Computed values

PBEsol gives Al5InAs6 (Cm, monoclinic) (remark: doubtful) a lattice constant b of 12.19 Å.
r2SCAN gives Sn3GeSi2N8 (Pm, monoclinic) (P = 6 GPa) a lattice constant b of 3.136 Å, a mean distance to the nearest neighbour of 1.827 Å and a longest distance from Si to its first shell of neighbours of 1.811 Å.